Q: What does DFT (r2SCAN) give for the tetragonal Ti4Ge4BiSb3(001) surface [P4/nmm] (slab: large)?
A: The F adsorption energy (r2SCAN) is -0.62 eV.

Task: estimate the r2SCAN+rVV10 result for a neutral selenium vacancy in tetragonal LaSr4AsSe4 [P4_2/m].
Answer: ΔM_tot per vacancy 0.97 Bohr magnetons